Computed values

crystal	space group	functional	result
SrEuI2F2	P4mm	r2SCAN+rVV10	M_tot (monolayer) 7 μB per formula unit; monolayer thickness between outermost atomic centers 5.97 Å; strain ε of the layer when freed from the bulk -0.8 %; bulk interlayer spacing 8.78 Å; minimum interatomic separation between neighbouring layers 4.19 Å
monoclinic Mn3F8	No. 9	r2SCAN+U+rVV10	M_tot (monolayer) 13 μB per formula unit; monolayer thickness between outermost atomic centers 2.19 Å; bulk interlayer spacing 4.03 Å; minimum interatomic separation between neighbouring layers 2.66 Å
rhombohedral BaSrPdIn	No. 160	r2SCAN+rVV10	M_tot (monolayer) 0.44 μB per formula unit; monolayer thickness between outermost atomic centers 4.02 Å; strain ε of the layer when freed from the bulk 0.7 %; bulk interlayer spacing 8.08 Å; minimum interatomic separation between neighbouring layers 4.76 Å
Ba2NiP	Imm2	r2SCAN+rVV10	M_tot (monolayer) 0.98 μB per formula unit; monolayer thickness between outermost atomic centers 3.66 Å; bulk interlayer spacing 8.04 Å; minimum interatomic separation between neighbouring layers 4.80 Å
monoclinic Fe2TaTe3	No. 11	r2SCAN+rVV10	M_tot (monolayer) 4.77 μB per formula unit; monolayer thickness between outermost atomic centers 3.98 Å; strain ε of the layer when freed from the bulk 0.0 %; bulk interlayer spacing 7.12 Å; minimum interatomic separation between neighbouring layers 3.88 Å
trigonal NiMn2O8	No. 147	r2SCAN+U+rVV10	M_tot (monolayer) 2 μB per formula unit; monolayer thickness between outermost atomic centers 6.56 Å; strain ε of the layer when freed from the bulk -0.5 %; bulk interlayer spacing 6.79 Å; minimum interatomic separation between neighbouring layers 2.86 Å
rhombohedral La4ZrN4	No. 166	r2SCAN+rVV10	M_tot (monolayer) 1.38 μB per formula unit; monolayer thickness between outermost atomic centers 11.81 Å; strain ε of the layer when freed from the bulk -0.6 %; bulk interlayer spacing 15.71 Å; minimum interatomic separation between neighbouring layers 4.46 Å
triclinic C9H6EuN3O7	No. 2	r2SCAN+rVV10	M_tot (monolayer) 6 μB per formula unit; monolayer thickness between outermost atomic centers 13.58 Å; bulk interlayer spacing 9.94 Å; minimum interatomic separation between neighbouring layers 1.83 Å
orthorhombic IrOF2	No. 29	r2SCAN+rVV10	M_tot (monolayer) 0.86 μB per formula unit; monolayer thickness between outermost atomic centers 5.69 Å; strain ε of the layer when freed from the bulk 0.0 %; bulk interlayer spacing 7.43 Å; minimum interatomic separation between neighbouring layers 2.68 Å
Mn3IrTe8	R-3m	r2SCAN+rVV10	M_tot (monolayer) 8.85 μB per formula unit; monolayer thickness between outermost atomic centers 3.14 Å; strain ε of the layer when freed from the bulk -1.8 %; bulk interlayer spacing 6.24 Å; minimum interatomic separation between neighbouring layers 3.88 Å
monoclinic CrPSe2S2	No. 12	r2SCAN+rVV10	M_tot (monolayer) 3 μB per formula unit; monolayer thickness between outermost atomic centers 4.01 Å; bulk interlayer spacing 6.44 Å; minimum interatomic separation between neighbouring layers 3.65 Å
hexagonal Sr2NiCu	No. 194	r2SCAN+rVV10	M_tot (monolayer) 0.55 μB per formula unit; monolayer thickness between outermost atomic centers 3.84 Å; strain ε of the layer when freed from the bulk 1.0 %; bulk interlayer spacing 7.82 Å; minimum interatomic separation between neighbouring layers 4.54 Å
rhombohedral CrCl3 (chromic chloride)	No. 148	r2SCAN+U+rVV10	M_tot (monolayer) 3 μB per formula unit; monolayer thickness between outermost atomic centers 2.67 Å; strain ε of the layer when freed from the bulk 0.0 %; bulk interlayer spacing 5.75 Å; minimum interatomic separation between neighbouring layers 3.64 Å
rhombohedral TaNb3Se8	No. 166	r2SCAN+rVV10	M_tot (monolayer) 1.69 μB per formula unit; monolayer thickness between outermost atomic centers 3.29 Å; bulk interlayer spacing 6.45 Å; minimum interatomic separation between neighbouring layers 3.73 Å
rhombohedral VS2 (vanadium(IV) sulfide)	No. 160	r2SCAN+rVV10	M_tot (monolayer) 1 μB per formula unit; monolayer thickness between outermost atomic centers 2.96 Å; strain ε of the layer when freed from the bulk 0.0 %; bulk interlayer spacing 6.06 Å; minimum interatomic separation between neighbouring layers 3.60 Å
rhombohedral NiCl2 (nickelous chloride)	No. 166	r2SCAN+U+rVV10	M_tot (monolayer) 2 μB per formula unit; monolayer thickness between outermost atomic centers 2.66 Å; strain ε of the layer when freed from the bulk 0.0 %; bulk interlayer spacing 5.74 Å; minimum interatomic separation between neighbouring layers 3.68 Å
monoclinic HfVTe4	No. 10	r2SCAN+rVV10	M_tot (monolayer) 1.49 μB per formula unit; monolayer thickness between outermost atomic centers 3.57 Å; strain ε of the layer when freed from the bulk 0.0 %; bulk interlayer spacing 6.96 Å; minimum interatomic separation between neighbouring layers 4.03 Å
rhombohedral Mn3CrO8	No. 166	r2SCAN+U+rVV10	M_tot (monolayer) 11 μB per formula unit; monolayer thickness between outermost atomic centers 1.90 Å; strain ε of the layer when freed from the bulk -0.2 %; bulk interlayer spacing 4.40 Å; minimum interatomic separation between neighbouring layers 3.01 Å
monoclinic MgPu2Br6	No. 12	r2SCAN+rVV10	M_tot (monolayer) 12 μB per formula unit; monolayer thickness between outermost atomic centers 4.06 Å; strain ε of the layer when freed from the bulk 0.0 %; bulk interlayer spacing 6.74 Å; minimum interatomic separation between neighbouring layers 3.81 Å
monoclinic AlCrCl6	No. 5	r2SCAN+U+rVV10	M_tot (monolayer) 3 μB per formula unit; monolayer thickness between outermost atomic centers 2.66 Å; strain ε of the layer when freed from the bulk 0.0 %; bulk interlayer spacing 5.79 Å; minimum interatomic separation between neighbouring layers 3.64 Å
triclinic Ni(PF6)2	No. 2	r2SCAN+U+rVV10	M_tot (monolayer) 2 μB per formula unit; monolayer thickness between outermost atomic centers 6.51 Å; bulk interlayer spacing 7.76 Å; minimum interatomic separation between neighbouring layers 2.81 Å
BaSrPdZn	R3m	r2SCAN+rVV10	M_tot (monolayer) 0.26 μB per formula unit; monolayer thickness between outermost atomic centers 4.10 Å; strain ε of the layer when freed from the bulk 0.0 %; bulk interlayer spacing 8.10 Å; minimum interatomic separation between neighbouring layers 4.72 Å
monoclinic CoV2Te6	No. 12	r2SCAN+rVV10	M_tot (monolayer) 2.76 μB per formula unit; monolayer thickness between outermost atomic centers 3.64 Å; bulk interlayer spacing 6.19 Å; minimum interatomic separation between neighbouring layers 3.70 Å
monoclinic CrTiS4	No. 10	r2SCAN+rVV10	M_tot (monolayer) 2.17 μB per formula unit; monolayer thickness between outermost atomic centers 2.87 Å; strain ε of the layer when freed from the bulk -0.2 %; bulk interlayer spacing 5.92 Å; minimum interatomic separation between neighbouring layers 3.59 Å